Sc2SiTe (space group R-3m), P substituting for Si, 1 in 7; r²SCAN+D3(BJ); substitution energy E_sub: -2.28 eV
ordered Hg0.25Zn0.75S0.25Te0.75 (11-20) surface (space group P3m1, no. 156), 4.2 Å film; DFT-PBEsol; calculated direct band gap: 2.377 eV